{"formula": "reaction Rh(cod)* + O* → Rh(cyclo[CCH2CH2CHCHCH2CH2CH])* + OH* on Rh(100)", "case": "cod: 1,5-cyclooctadiene", "xc": "RPBE//rev-vdW-DF2", "remark": "this method puts whole depositions too far uphill", "reaction energy E_rxn, non-interacting separate adsorbates [eV]": 0.24}
{"formula": "amorphous indium gallium zinc oxide with an atomic ratio of In:Ga:Zn = 1:2:1", "case": "O atom (bonded to 1 In, 2 Ga and 1 Zn; 3.56 Å from the defect) at interstitial H (charge +1; as a hydroxyl; nearest metals Ga at 2.4 Å, Ga at 2.5 Å, In at 2.6 Å, Ga at 2.7 Å and In at 3.0 Å)", "xc": "HSE06 on r2SCAN geometries", "remark": "such values missed their lab check; a learned potential made the glass", "oxygen-17 quadrupolar coupling C_Q [MHz]": 1.72}
{"formula": "a-InGaZnO4", "case": "reaction Zn-O + CH3OH → Zn-OCH3 + H-O of one molecule with one Zn-O bond, at one 1.99 Å bond picked for a low product, with the attacked Zn bonded to 5 O, and the leaving O to 1 Ga, 2 Zn and 1 In at angles of 88°, 104° and 137° to the bond", "xc": "r2SCAN+rVV10", "remark": "a learned potential made the glass; other bonds change too; the molecule splits at another bond first; the attacked bond doesn't fully break", "ZPE(products) − ZPE(free reactant molecule) − ZPE(empty glass) [eV]": 0.08}
{"formula": "C on N's site beside a vacancy of N in free-standing monolayer h-BN", "xc": "HSE06 hybrid DFT", "remark": "such sites, shapes and spins missed their lab check", "spin magnetic moment per supercell, charge state -1 [μB]": 1, "minimum C–B distance for defect charge -1 [Å]": 1.47, "net atomic charge of C from Bader analysis, charge state -1 [e]": -2.57}
{"formula": "shorted MIM capacitor with a wurtzite AlN(0001) dielectric and Pt(111) electrodes", "case": "8 cation planes thick, fcc Pt strained to fit the film, abrupt single-domain model, with 1 N added for each outermost cation at its top interface, at the top electrode", "xc": "LDA on r2SCAN+rVV10 geometries", "remark": "the same calculation in r2SCAN+rVV10 missed its lab check; an electrode reconstructed; includes any change in the interface's bonding", "n-type SBH difference between polarization states (away from minus toward the electrode) [eV]": 1.59}
{"formula": "monoclinic zirconium oxide", "sg": "P21/c", "case": "Zr-site Hf next to a missing O atom, charge 0, on the O site with 4 Zr at 2.15 to 2.27 Å, atom: Hf with 6 O at 2.02 to 2.24 Å, part of the defect", "xc": "HSE06 ΔSCF on r2SCAN geometries", "remark": "such values missed their lab check, which had only other elements; the frozen core may make Hf's shifts 10 to 20% too large", "ΔEB(Hf 4f) relative to Hf_Zr (q = 0) [eV]": -0.38}
{"formula": "amorphous In-Ga-O with In:Ga = 2:1", "case": "O atom (bonded to 4 In; to 3 In and 1 Ga without the defect; 2.64 Å from the defect) at an O vacancy (charge +2; the missing O was bonded to 4 In; nearest metals In at 2.2 Å, In at 2.3 Å, In at 2.3 Å, In at 2.5 Å and In at 3.6 Å)", "xc": "r2SCAN meta-GGA", "remark": "not checked against measurements; a learned potential made the glass; without the cell's charged background, about 0.2 eV higher per unit of positive charge; with the core hole its sign may differ", "initial-state contribution to the O 1s binding energy shift from the average over O atoms in the defect-free film [eV]": 0.17, "O 1s binding energy shift without final-state effects, relative to the same atom in the absence of the defect [eV]": 0.25}
{"formula": "w-aluminium nitride", "case": "Al-site Be next to interstitial H, charge -1, spin 1/2, about Cs symmetry, nucleus: Al with 4 N at 1.90 to 1.92 Å and 1 H at 2.05 Å, 2.05 Å from the atom with the most spin", "xc": "HSE06 hybrid DFT", "remark": "this charge is never the stable one; the sign means little, as η is near 1", "quadrupole coupling constant CQ(²⁷Al) [MHz]": -1.83, "η": 0.99}
{"formula": "TiAl3", "sg": "I4/mmm", "case": "S migration by the interstitial mechanism, at the highest saddle for diffusion within the (001) plane, S next to 5 Al and 2 Ti, host Al displaced off the lattice sites", "xc": "r2SCAN meta-GGA", "remark": "rough, from a coarse k-mesh", "relaxation volume [Å3]": 22.4}
{"formula": "single Cl adatom on bare CoSi2(111), ending in a Si-Co-Si trilayer", "xc": "transition-state theory on rev-vdW-DF2 with r2SCAN+rVV10's prefactor", "remark": "the same calculation in r2SCAN+rVV10 missed its lab check on barriers", "k_hop per path along the easiest direction (T = 25 °C) [s⁻¹]": 7.7e+09, "k_hop per path along the easiest direction (T = 100 °C) [s⁻¹]": 2.9e+10, "k_hop per path along the easiest direction (T = 250 °C) [s⁻¹]": 1.3e+11}
{"formula": "4H-SiC", "sg": "P63mc", "case": "Cl on C's site next to a vacancy of C, 4H polytype, charge +2, C1 symmetry", "xc": "PBEsol at r2SCAN's lattice", "mean Cl–Si distance (defect Cl to 3 Si neighbours) [Å]": 2.260}
{"formula": "cubic diamond (carbon)", "case": "Cd on a lattice site, charge 0, spin 1, about C3v symmetry, nucleus: C with 4 C at 1.50 to 1.57 Å, 1.5 Å from the atom with the most spin, mean of 6 alike", "xc": "r2SCAN on HSE06 geometries", "remark": "in a test radical the isotropic part was over 25% off the all-electron value", "isotropic ¹³C hyperfine coupling constant [MHz]": -7.21, "dipolar part of the ¹³C hyperfine interaction, (A∥ − A_iso)/2 [MHz]": 0.97}
{"formula": "amorphous In-Ga-O with In:Ga = 1:5", "case": "O atom (bonded to 1 In and 3 Ga; 3.63 Å from the defect) at interstitial H (charge -1; as a hydroxyl; nearest metals Ga at 2.3 Å, Ga at 2.6 Å, In at 2.7 Å, Ga at 2.8 Å and Ga at 3.1 Å)", "xc": "LAK on r2SCAN geometries", "remark": "such values missed their lab check; a learned potential made the glass; metals trap two of the electrons, and in HSE06 such forms are almost never as stable as charge +1", "oxygen-17 quadrupolar coupling C_Q [MHz]": 2.96}
{"formula": "anatase TiO2(101) without adsorbates", "case": "reaction ZrCl4 → ZrCl3* + Cl* (dissociative adsorption), slab area 1.16 nm² per cell", "xc": "transition-state theory on RPBE//r2SCAN+rVV10", "remark": "r2SCAN+rVV10 missed its lab check on barriers; a higher saddle may lie on the way", "log10 of the first-order rate constant in s⁻¹ for barrier crossing from the adsorbed state at 100 °C": 9.2, "log10 of the first-order rate constant in s⁻¹ for barrier crossing from the adsorbed state at 200 °C": 10.2, "log10 of the first-order rate constant in s⁻¹ for barrier crossing from the adsorbed state at 300 °C": 10.8}
{"formula": "hafnium orthosilicate", "sg": "I41/amd", "case": "Mo interstitial migration, path: the lowest for long-range travel along one line, charge +2", "xc": "GGA-PBEsol", "remark": "the supercell may bias an open shell's anisotropy; not checked against measurements", "lowest principal value of the migration dipole tensor, P_saddle − ⟨P_ground⟩ with the ground state averaged over its orientations (positive when it dilates the lattice) [eV]": -4.0, "middle eigenvalue of ΔP = P_saddle − ⟨P_ground state⟩, with ⟨ ⟩ the average over orientations (positive for lattice expansion) [eV]": 3.2, "largest eigenvalue of ΔPij = Pij(saddle) − ⟨Pij(ground state)⟩ averaged over orientations (positive for lattice expansion) [eV]": 8.4}
{"formula": "aqueous complexation reaction [Pt(NH2OH)(H2O)3]2+ + NH2OH = [Pt(NH2OH)2(H2O)2]2+ + H2O", "case": "ligand, in any protonation state: hydroxylamine", "xc": "ωB97M-V/SMD//B3LYP-D4 with no outer waters", "remark": "this method missed its lab check; the method's mean absolute error on like measurements is 9.3 log units", "decadic logarithm of the complexation constant at 25 °C": 12.0, "ΔG° of reaction at 25 °C [kJ/mol]": -68.6}
{"formula": "the aqueous cleavage of the Hf-O bond of Hf(OH)3-OY(OH)2(H2O) (a cluster model of doped or mixed HfO2) by HCl", "case": "3 further explicit waters, etchant at 1 mol/L, its parts already together, a path on which the metal first binds the new group", "xc": "PBE0-D3(BJ)/SMD//B3LYP-D4", "remark": "this method missed its lab check; includes the metal's uptake of water; the metal may hold too few waters; forms with a further bridge, which can be much lower, were left out", "ΔG of the product complex vs. separated reactants (25 °C) [kJ/mol]": -108.2}
{"formula": "Si(CH3)2[N(CH3)2]2 adsorbed on the bare (111) surface of Al", "case": "undissociated, 0.91 molecules/nm²", "xc": "rev-vdW-DF2", "shortest bond from adsorbate N to surface Al [Å]": 2.21}
{"formula": "a (111) superlattice of perovskite CaTiO3 and CaHfO3", "case": "1 and 1 cation planes in turn, stress-free, space group P21/c, pseudocubic axes a ≤ b ≤ c, single domain at 0 K and fixed strain", "xc": "GGA-PBEsol", "remark": "the same calculation in r2SCAN+rVV10 missed its lab check; r2SCAN+rVV10 overestimates undoped CaTiO3's permittivity", "relative permittivity perpendicular to the layers, evaluated between ±1 MV/cm": 50.8, "induced polarization perpendicular to the layers at E = 1 MV/cm [μC cm⁻²]": 4.41, "out-of-plane ESD at 1 MV/cm [J/cm³]": 2.19}
{"formula": "tantalum mononitride", "sg": "P-62m", "case": "C interstitial migration, C substitutional on a N site by kick-out in the ground state, highest saddle of 3D migration, C coordinated by 1 N", "xc": "r2SCAN meta-GGA", "remark": "rough, from a coarse k-mesh", "relaxation volume [Å3]": 10.8}
{"formula": "adsorbed NiCl on Si-terminated NiSi2(111) carrying 6.1 pre-adsorbed I per nm²", "case": "cell cross-section 1.15 nm^2", "xc": "rev-vdW-DF2", "remark": "this method missed its lab check on clean surfaces; an adsorbed state may be short-lived", "formation energy E_f with respect to solid nickel and gaseous HCl and H2 [eV]": -0.84, "coverage-induced change in adsorption energy from the clean surface (positive if weaker) [eV]": 0.51}
{"formula": "zinc-blende GaAs", "sg": "F-43m", "case": "Cr on Ga's site, charge 0, spin 3/2, about C3v symmetry, nucleus: Ga with 4 As at 2.44 to 2.46 Å, 3.97 Å from the atom with the most spin, mean of 3 alike", "xc": "HSE06 hybrid DFT", "integrated spin magnetization in the atom's Voronoi volume [electrons]": 0.003, "integrated s spin density inside the atomic PAW sphere [electrons]": 0.003, "p-projected spin magnetization within the atom's PAW sphere [electrons]": -0.003}
{"formula": "SiH(NMe2)3 adsorbed on GaN(0001), with NH2 on three in four of the top Ga atoms and NH3 on the rest", "case": "coverage 0.95 per nm², intact", "xc": "RPBE-D3//r2SCAN+rVV10", "remark": "not checked against measurements; the slab has an unscreened polarization field", "energy of adsorption, negative when adsorption is favorable [eV]": -0.60}
{"formula": "alpha-aluminium oxide", "sg": "R-3c", "case": "Al-site C, q = -1, defect density 1×10²⁰ cm⁻³, RTA at 300 K, without phonon-carrier scattering", "xc": "PBEsol (partly with r2SCAN force constants) + T-matrix and Boltzmann transport", "remark": "the same calculation in r2SCAN missed its lab check on dopants that give free carriers; the defect's scattering is probably a little low", "50% accumulation frequency of the lattice thermal conductivity [THz]": 3.8, "MFP below which phonons contribute 50% of the lattice thermal conductivity [nm]": 58}